{"formula": "4H-silicon carbide", "case": "B_C–v_C, 4H polytype, charge 0, spin 1/2, on the quasi-cubic site of C and the quasi-cubic site of C, about C1 symmetry, nucleus: C with 4 Si at 1.87 to 1.88 Å, 4.87 Å from the atom with the most spin", "xc": "DD-PBE0 on HSE06 geometries", "isotropic ¹³C hyperfine coupling a [MHz]": 20.8, "axial ¹³C hyperfine coupling b (A∥ = a + 2b) [MHz]": 3.48, "net spin on the atom (in its Voronoi cell) [electrons]": 0.037}
{"formula": "C (carbon)", "sg": "Fd-3m", "case": "Cl_C, charge +2, spin 1/2, about C3v symmetry, nucleus: C with 4 C at 1.52 to 1.54 Å, 3.67 Å from the atom with the most spin, mean of 3 alike", "xc": "PBEsol on HSE06 geometries", "isotropic ¹³C hyperfine coupling a [MHz]": 10.1, "axial ¹³C hyperfine coupling b (A∥ = a + 2b) [MHz]": 1.25, "net spin on the atom (in its Voronoi cell) [electrons]": 0.009}